Calculated properties

1. tetragonal MgSn$_{5}$O$_{6}$ in P4mm, #99, ε$_{biax}$ = -2% in the (001) plane: rev-vdW-DF2 orientationally averaged effective hole mass (harmonic average) 1.080 m_0, strain energy per atom 8.129 meV/atom, average in-plane stress (σ$_{xx}$ + σ$_{yy}$)/2 (tensile > 0) -3.572 GPa
2. cubic LiLuPdGe in F$\bar{4}$3m, #216: optB86b-vdW orientationally averaged effective hole mass (harmonic average) 0.214 m_0, G$_{VRH}$ 40.91 GPa, Hill-averaged Young's modulus 107.6 GPa, c$_{11}$ 125.2 GPa, c$_{12}$ 82.77 GPa
3. C6H5ClN2 in P-1: r²SCAN+D3(BJ) (remark: doubtful) orientationally averaged effective hole mass (harmonic average) 4.022 m_0
4. monoclinic Cu$_{2}$CdSiSe$_{2}$Te$_{2}$ in C2, #5: r²SCAN orientationally averaged effective hole mass (harmonic average) 0.226 m_0, 50th-percentile optical transition energy 4.001 eV
5. monoclinic sodium carbodiimide in C2/m, #12: PBEsol orientationally averaged effective hole mass (harmonic average) 2.402 m_0
6. monoclinic ordered Cs$_{0.5}$Rb$_{0.5}$O in C2/c, #15, keeping the CsKO$_{2}$ lattice: LAK orientationally averaged effective hole mass (harmonic average) 3.756 m_0
7. AgF2H in R-3m, +2% biaxial strain in the (0001) plane, other dimensions held: rSCAN (remark: doubtful) orientationally averaged effective hole mass (harmonic average) 5.795 m_0
8. tetragonal Tl$_{3}$SeO$_{4}$F in I4/mcm, #140: PBEsol orientationally averaged effective hole mass (harmonic average) 0.845 m_0
9. Mg2HfZrN4 in P2/m: r²SCAN orientationally averaged effective hole mass (harmonic average) 0.482 m_0, G$_{VRH}$ 138.5 GPa, Hill-averaged Young's modulus 335.3 GPa, ν$_{H}$ 0.211, polycrystalline longitudinal sound velocity 7.425 km/s
10. SrCu2O2 in I41/amd, +2.25% uniaxial strain along [110]: LDA orientationally averaged effective hole mass (harmonic average) 0.764 m_0
11. monoclinic Cs$_{3}$KAg$_{2}$As$_{2}$ in Pm, #6, keeping the Cs$_{3}$KAg$_{2}$P$_{2}$ lattice: rMGGAC orientationally averaged effective hole mass (harmonic average) 1.990 m_0
12. ScAlCl6, sheet, +1.5% biaxial strain in its plane: SCAN (remark: doubtful) orientationally averaged effective hole mass (harmonic average) 1.600 m_0